{"compound": "α-V2O5", "space_group": "#59", "method": "r2SCAN+rVV10", "remark": "doubtful: it relaxed to a cell whose proportions differ from the given one's by over 8%", "hole mass (harmonic mean over directions) [m_e]": 2.358}
{"compound": "RbNa5As2", "space_group": "Immm", "method": "TASK", "remark": "doubtful", "hole mass (harmonic mean over directions) [m_e]": 0.630}
{"compound": "kermesite (Sb2OS2)", "system": "two-dimensional structure, 1-layer slab", "method": "BLYP+D3", "hole mass (harmonic mean over directions) [m_e]": 2.459}
{"compound": "Na3AgAu2C6", "space_group": "C2/m", "method": "rev-vdW-DF2", "hole mass (harmonic mean over directions) [m_e]": 0.907}
{"compound": "MgMn2O8", "space_group": "P-3m1", "method": "r2SCAN+D3(BJ)", "remark": "doubtful", "hole mass (harmonic mean over directions) [m_e]": 2.564}
{"compound": "Cu2ZnSiSe4", "space_group": "#1", "method": "DFT-PBEsol", "remark": "doubtful: the gap is so narrow that the bands may be inverted", "hole mass (harmonic mean over directions) [m_e]": 0.199}
{"compound": "MgAl2S4", "space_group": "I-42m", "method": "DFT (LDA)", "hole mass (harmonic mean over directions) [m_e]": 1.057}
{"compound": "FrZnI3", "space_group": "Cmc21", "method": "DFT-r2SCAN", "remark": "doubtful", "hole mass (harmonic mean over directions) [m_e]": 0.912}
{"compound": "ordered Rb0.75K0.25Na0.5Li0.5Te", "space_group": "#42", "method": "DFT-PBEsol", "remark": "doubtful", "hole mass (harmonic mean over directions) [m_e]": 0.890}
{"compound": "In2Ga4TeS3Se2", "space_group": "#8", "method": "r2SCAN+D3(BJ)", "hole mass (harmonic mean over directions) [m_e]": 0.837, "energy of mixing from InGa2Te2Se and InGa2S2Se in the Cm structure [meV/atom]": 11.75}
{"compound": "Sn2PbGe2STe4", "space_group": "#1", "method": "DFT-PBEsol", "remark": "doubtful", "hole mass (harmonic mean over directions) [m_e]": 0.195}
{"compound": "barium strontium bismuth sulfide (Ba3SrBi2S)", "space_group": "#71", "method": "DFT-PBEsol", "remark": "doubtful", "hole mass (harmonic mean over directions) [m_e]": 0.425}
{"compound": "Na2HOBr", "space_group": "#11", "method": "DFT-PBEsol", "remark": "doubtful", "hole mass (harmonic mean over directions) [m_e]": 0.893}
{"compound": "magnesium iodide (MgI2)", "space_group": "#166", "system": "two-dimensional structure, 2-layer slab", "method": "r2SCAN+D3(BJ)", "hole mass (harmonic mean over directions) [m_e]": 0.721}
{"compound": "At2Br", "space_group": "#5", "system": "two-dimensional structure, 2-layer slab", "method": "DFT (LDA)", "hole mass (harmonic mean over directions) [m_e]": 0.724}
{"compound": "cesium thallium oxide (CsTlO2)", "space_group": "#12", "method": "DFT-PBEsol", "remark": "doubtful", "hole mass (harmonic mean over directions) [m_e]": 1.368}
{"compound": "ordered PbS0.6Se0.2Te0.2", "space_group": "#44", "method": "HISS+SOC", "remark": "doubtful: the gap is so narrow that the bands may be inverted", "hole mass (harmonic mean over directions) [m_e]": 0.066}
{"compound": "magnesium vanadium iodide (Mg2VI6)", "space_group": "#162", "method": "rVV10", "remark": "doubtful", "hole mass (harmonic mean over directions) [m_e]": 2.107}
{"compound": "potassium barium bismuth oxide (KBa2BiO5)", "space_group": "#71", "method": "DFT-r2SCAN", "remark": "doubtful", "hole mass (harmonic mean over directions) [m_e]": 1.856}
{"compound": "potassium thallium bromide (K2TlBr3)", "space_group": "#71", "method": "DFT-r2SCAN", "remark": "doubtful", "hole mass (harmonic mean over directions) [m_e]": 0.946}
{"compound": "Fr3OI", "space_group": "#194", "method": "DFT-PBEsol", "remark": "doubtful", "hole mass (harmonic mean over directions) [m_e]": 1.671}
{"compound": "9R-BaGeO3", "method": "DFT-PBEsol", "hole mass (harmonic mean over directions) [m_e]": 1.727, "shear modulus (Hill average) [GPa]": 69.64, "Young's modulus (Hill average) [GPa]": 175.9, "elastic constant C11 [GPa]": 226.2, "elastic constant C12 [GPa]": 77.19, "elastic constant C13 [GPa]": 49.17}
{"compound": "ScAl3As4S16", "space_group": "#82", "method": "DFT-HSE06", "hole mass (harmonic mean over directions) [m_e]": 1.745}
{"compound": "KNaPH", "space_group": "#156", "method": "DFT-r2SCAN", "hole mass (harmonic mean over directions) [m_e]": 1.070}